Simulation summary

compound; symmetry; system; method; remark; result
tetragonal ordered AgI0.5Cl0.5; #123; -; DD-r2SCANH; -; calculated band gap 2.30 eV
monoclinic ordered TiGe0.5Si1.5; #5; -; DFT-PBEsol; -; "electron-phonon coupling constant λ 0.280; electrons' mean free path at 300 K 11.78 nm"
rhombohedral SnGeBi2Te5; #160; +2.4% uniaxial strain along [1-100], other dimensions held; rVV10; -; lowest optical phonon at the zone centre (negative if imaginary) 19.98 cm⁻¹
MgTlF3; Pm-3m; at 2 GPa; DFT (r2SCAN); -; volume 13.3 Å³/atom
orthorhombic SrCu3O4; #65; -1% uniaxial strain along [010]; DFT-PBEsol; -; net moment 0.04 μB/atom
Cs2NaRhCl6; P-3m1; -; DD-RSH-CAM; -; calculated smallest direct gap 6.311 eV
orthorhombic Ti4PtAg; #65; -; hybrid DFT (HSE06); doubtful: it relaxed to a cell whose proportions differ from the given one's by over 8%; volume 16.4 Å³/atom
SiTe2; Ibam; -; RPA@r2SCAN; -; energy of formation -0.07 eV/atom
monoclinic Mg2CdI6; #12; -; SCAN0; -; calculated band gap 4.46 eV
tetragonal ordered CaS0.5Se0.5; #123; -0.75% biaxial strain in the (001) plane; DFT-PBEsol; -; calculated band gap 1.96 eV
tetragonal HfIrRh2; #123; -; rev-vdW-DF2; -; mean Fermi velocity 4.483 10⁵ m/s
trigonal B3AlAsSb3; #156; -; hybrid DFT (HSE06); -; bulk modulus 90 GPa